Computed values

HSE06 on r2SCAN geometries gives an O atom (bonded to 3 In and 1 Ga at 1.89 to 2.31 Å) in amorphous In-Ga-Zn-O (In:Ga:Zn = 10:1:1) (defect-free quenched configuration #3) (remark: such values missed their lab check; a learned potential made the glass; the sign means little, as η is near 1) a C_Q(¹⁷O) of 2.22 MHz.